DFT results

HSE06 run on orthorhombic As2Ga3InSb2 (Amm2) finished: volume = 27.3 Å³/atom
HSE06 run on orthorhombic GeRh4SiTi2 (Cmmm), (001) plane strained biaxially by +0.75% finished: volume = 13.8 Å³/atom
BLYP run on tetragonal HgLaSiZn2 (I4mm) finished: volume = 21.4 Å³/atom
LDA run on MoSbAs (Cmc21) finished: volume = 19.0 Å³/atom